DFT results

## Y₂ZnSe₄ in Cmcm
r²SCAN+rVV10 results
hydrogenic donor ionization energy ED: 85.1 meV
aB* of a hydrogen-like donor: 6.5 Å
total (electronic + ionic) dielectric constant ε0 for screening of a point charge: 13.0

## Li₂CuAs in F4̄3m
r²SCAN+rVV10 results
hydrogenic donor ionization energy ED: 3.3 meV
aB* of a hydrogen-like donor: 99.4 Å
total (electronic + ionic) dielectric constant ε0 for screening of a point charge: 21.8

## SnGeSi₂ in I4̄2d
DFT (r2SCAN) results
hydrogenic donor ionization energy ED: 20.1 meV
aB* of a hydrogen-like donor: 24.4 Å
total (electronic + ionic) dielectric constant ε0 for screening of a point charge: 14.3

## CsBaBiTeO₆ in F4̄3m
DFT (r2SCAN) results
hydrogenic donor ionization energy ED: 3.1 meV
aB* of a hydrogen-like donor: 54.7 Å
total (electronic + ionic) dielectric constant ε0 for screening of a point charge: 42.7

## SrGeN2 in I-42d
DFT-PBEsol results
hydrogenic donor ionization energy ED: 19.7 meV
aB* of a hydrogen-like donor: 24.0 Å
total (electronic + ionic) dielectric constant ε0 for screening of a point charge: 15.2

## SiC in Pa3̄
DFT (r2SCAN) results
hydrogenic donor ionization energy ED: 21.7 meV
aB* of a hydrogen-like donor: 22.9 Å
total (electronic + ionic) dielectric constant ε0 for screening of a point charge: 14.5

## Hg₃Zn₃Se₄S₂ in P4̄2₁m
r²SCAN+rVV10 results
hydrogenic donor ionization energy ED: 5.5 meV
aB* of a hydrogen-like donor: 73.8 Å
total (electronic + ionic) dielectric constant ε0 for screening of a point charge: 17.9

## MgHg₄SeS₄ in P2₁
r²SCAN+rVV10 results
hydrogenic donor ionization energy ED: 4.3 meV
aB* of a hydrogen-like donor: 105.0 Å
total (electronic + ionic) dielectric constant ε0 for screening of a point charge: 16.0

## MgIn10Se10S6 in R-3m
r²SCAN+rVV10 results
hydrogenic donor ionization energy ED: 5.7 meV
aB* of a hydrogen-like donor: 79.4 Å
total (electronic + ionic) dielectric constant ε0 for screening of a point charge: 15.9

## Ga₂GeS in P4̄m2
DFT (r2SCAN) results
hydrogenic donor ionization energy ED: 7.7 meV
aB* of a hydrogen-like donor: 59.0 Å
total (electronic + ionic) dielectric constant ε0 for screening of a point charge: 15.8

## GeO in P212121
DFT (r2SCAN) results
hydrogenic donor ionization energy ED: 56.2 meV
aB* of a hydrogen-like donor: 9.3 Å
total (electronic + ionic) dielectric constant ε0 for screening of a point charge: 13.4

## ZnS in Pa-3
DFT (r2SCAN) results
hydrogenic donor ionization energy ED: 19.2 meV
aB* of a hydrogen-like donor: 32.3 Å
total (electronic + ionic) dielectric constant ε0 for screening of a point charge: 11.5